Computed values

amorphous In-Ga-Zn oxide (In:Ga:Zn = 1:2:1), O atom (bonded to 2 In and 1 Ga; 2.63 Å from the defect) at an O vacancy (charge +2; the missing O was bonded to 2 In and 1 Ga; nearest metals Ga at 2.0 Å, In at 2.0 Å, In at 2.9 Å, In at 3.4 Å and Ga at 3.5 Å)
functional: HSE06 on r2SCAN geometries
remark: such values missed their lab check; a learned potential made the glass; includes a lasting rearrangement of the glass
quadrupole coupling C_Q of ¹⁷O: 6.08 MHz

amorphous InGaZnO4 of low density (4.75 g/cm³), O atom (bonded to 2 Ga; to 1 In and 2 Ga without the defect; 2.48 Å from the defect) at an O vacancy (charge +2; the missing O was bonded to 1 In and 1 Ga; nearest metals In at 2.4 Å, Ga at 2.5 Å, In at 3.0 Å, Ga at 3.3 Å and Zn at 3.3 Å)
functional: r²SCAN
remark: such values missed their lab check; a learned potential made the glass; includes a lasting rearrangement of the glass
quadrupole coupling C_Q of ¹⁷O: -5.81 MHz
field-gradient asymmetry η: 0.44

amorphous In-Ga-Zn oxide (In:Ga:Zn = 1:1:2), O atom (bonded to 1 Ga and 3 Zn; 2.54 Å from the defect) at interstitial H (charge +1; as a hydroxyl; nearest metals Ga at 2.5 Å, Zn at 2.6 Å, Zn at 2.6 Å, Ga at 2.7 Å and In at 2.7 Å)
functional: HSE06 on r2SCAN geometries
remark: such values missed their lab check; a learned potential made the glass
quadrupole coupling C_Q of ¹⁷O: -1.29 MHz

amorphous InZnO_x (In/Zn = 1/1), O atom (bonded to 3 In and 1 Zn; 3.52 Å from the defect) at interstitial H (charge +1; as a hydroxyl; nearest metals Zn at 2.4 Å, In at 2.5 Å, Zn at 2.6 Å, In at 2.7 Å and Zn at 2.7 Å)
functional: LAK on r2SCAN geometries
remark: such values missed their lab check; a learned potential made the glass; includes a lasting rearrangement of the glass
quadrupole coupling C_Q of ¹⁷O: -1.61 MHz

amorphous multicomponent oxide with In, Ga and Zn cations in a mole ratio of 2:1:1, O atom (bonded to 4 In at 2.10 to 2.25 Å), defect-free, quenched sample 7
functional: r²SCAN
remark: such values missed their lab check; a learned potential made the glass
quadrupole coupling C_Q of ¹⁷O: -1.04 MHz
field-gradient asymmetry η: 0.58

amorphous Ga-Zn oxide (Ga:Zn = 2:1), O atom (bonded to 2 Ga and 1 Zn; 3.03 Å from the defect) at an O vacancy holding two H (charge +2; as one H on metal and a hydroxyl; the missing O was bonded to 3 Ga; nearest metals Ga at 1.6 Å, Ga at 2.0 Å, Ga at 2.3 Å, Zn at 3.1 Å and Ga at 3.2 Å)
functional: HSE06 on r2SCAN geometries
remark: such values missed their lab check; a learned potential made the glass; the sign means little, as η is near 1
quadrupole coupling C_Q of ¹⁷O: -4.91 MHz

amorphous InGaO_x (In/Ga = 1/1), O atom (bonded to 2 In and 1 Ga at 1.83 to 2.12 Å) (the higher in coupling of 2 such), defect-free, quenched sample 4
functional: r²SCAN
remark: such values missed their lab check; a learned potential made the glass
quadrupole coupling C_Q of ¹⁷O: 4.91 MHz
field-gradient asymmetry η: 0.40

amorphous multicomponent oxide with In, Ga and Zn cations in a mole ratio of 10:1:1, O atom (bonded to 3 In; to 4 In without the defect; 2.74 Å from the defect) at an O vacancy (charge +2; the missing O was bonded to 3 In and 1 Zn; nearest metals In at 2.5 Å, In at 2.5 Å, In at 2.6 Å, Zn at 2.7 Å and In at 3.3 Å)
functional: LAK on r2SCAN geometries
remark: such values missed their lab check; a learned potential made the glass
quadrupole coupling C_Q of ¹⁷O: 2.32 MHz

amorphous GaZnO_x (Ga/Zn = 1/2), O atom (bonded to 4 Zn; 2.30 Å from the defect) at an O vacancy (charge +2; the missing O was bonded to 4 Zn; nearest metals Zn at 2.1 Å, Zn at 2.4 Å, Zn at 2.5 Å, Zn at 2.9 Å and Ga at 3.0 Å)
functional: HSE06 on r2SCAN geometries
remark: such values missed their lab check; a learned potential made the glass; includes a lasting rearrangement of the glass
quadrupole coupling C_Q of ¹⁷O: -2.31 MHz